At the r²SCAN molecular dynamics level, the recoil ejection of OSiF2(OH) from the surface of rearranged form of amorphous SiO2 with free OH, then modified (added HF: 5.5 per nm²) (kick along the outward normal to the group OSiF2(OH) as a whole, which has 1 O-Si bond to the surface and whose O lies 2.54 Å below the highest atom, 1.45 nm² cell at 0 K, one trajectory after a recoil of 14.4 eV) (remark: a learned potential made the glass) shows a rise of the OSiF2(OH) (at 134.36 fs) of 3.52 Å, a rise of the OSiF2(OH) (at 166.43 fs) of 4.01 Å and a rise of the OSiF2(OH) (at 203.07 fs) of 4.52 Å.